DFT results

Compound	Space group	System	Functional	Remark	Result
orthorhombic lead mercury zinc telluride (PbHgZn2Te4)	Pmm2	neutral Te self-interstitial (Te_{i}), 32-atom cell, from the pure elements	PBEsol	doubtful: a reported test of magnetic order or of stability may not show what is said of it	defect formation enthalpy ΔHf 0.45 eV
Y2PdAs2	P63mc	Ni substituting for Pd, 1 in 8	r²SCAN	-	unit cell dimension a 4.233 Å; lattice parameter c 14.10 Å; mean dopant-site bond length (CN = 3) 2.325 Å; ΔV/V (per-atom volumes) -0.716 %